Computed values

optB88-vdW run on W2S3Se (Pc), neutral S-on-W antisite (next to 4 S and 2 Se), 48-atom cell finished: calculated width of the largest electronic gap close to EF = 0.389 eV, calculated occupied-unoccupied gap = 0.389 eV
TPSS run on rhombohedral Ta2Ru3Si2 (R3m), neutral antisite Si on the Ru sublattice (SiRu) (site 1 of 3), 28-atom simulation cell finished: calculated width of the largest electronic gap close to EF = 0.320 eV, calculated occupied-unoccupied gap = 0.000 eV